Compound	Symmetry	Theory	Result
ZnTi3B4	Pmmm, no. 47	DFT (r2SCAN)	resistivity at 300 K of a square wire 8 nm wide in r2SCAN, with any correction for spin-orbit coupling 30.4 μΩ cm; Drude lifetime of the electrons at 300 K in r2SCAN, with any correction for spin-orbit coupling 35.7 fs; phonon-limited resistivity at 77 K by Ziman's formula 0.90 μΩ cm; plasma energy in r2SCAN, with any correction for spin-orbit coupling 2.85 eV; rise of the phonon-limited resistivity with temperature at 300 K in r2SCAN, with any correction for spin-orbit coupling 0.505 % per K; ratio of the highest to the lowest resistivity by direction in r2SCAN, with any correction for spin-orbit coupling 2.50
CdMg15	P-6m2, no. 187	DFT (r2SCAN)	resistivity at 300 K of a square wire 8 nm wide in r2SCAN, with any correction for spin-orbit coupling 18.0 μΩ cm; Drude lifetime of the electrons at 300 K 19.5 fs; phonon-limited resistivity at 77 K by Ziman's formula in r2SCAN, with any correction for spin-orbit coupling 0.85 μΩ cm; plasma energy in r2SCAN 6.25 eV; rise of the phonon-limited resistivity with temperature at 300 K in r2SCAN, with any correction for spin-orbit coupling 0.374 % per K; ratio of the highest to the lowest resistivity by direction in r2SCAN, with any correction for spin-orbit coupling 1.09